Calculated properties

At the r²SCAN+D3(BJ)-ATM level, the Sr₂P₂O₇(110) surface (C2/m) (17.0 Å thin film) shows a surface energy of 0.64 J/m2.
At the DFT (PBEsol) level, the In₄GeS₃(100) surface (I4/mmm) (5.6 Å thin film) shows a surface energy of 0.32 J/m2.
At the hybrid DFT (HSE06) level, the Nb₈W(110) surface (I4/mmm) (20.8 Å thin film) (remark: doubtful: it includes the strain energy of another functional's geometry) shows a surface energy of 2.29 J/m2.
According to MACE-MPA-0 (machine-learned potential), the NiPS(010) surface (P2₁/c) (8.2 Å thin film) has a surface energy of 0.47 J/m2.
At the PET-OMat-S (machine-learned potential) level, the Ti₃MoN₂(100) surface (C2/m) (8.5 Å thin film) shows a surface energy of 1.60 J/m2.
According to r²SCAN+rVV10, the V₃Zn₂N(001) surface (P4₁32) (6.5 Å thin film) has a surface energy of 3.16 J/m2.
According to DFT (PBEsol), the ordered CoGa₀.₈Al₀.₂(101) surface (P4/mmm) (11.1 Å thin film) has a surface energy of 2.61 J/m2.
At the BEEF-vdW level, the NbRhCoGa(110) surface (F4̄3m) (10.7 Å thin film) (remark: doubtful: it includes the strain energy of another functional's geometry) shows a surface energy of 1.78 J/m2.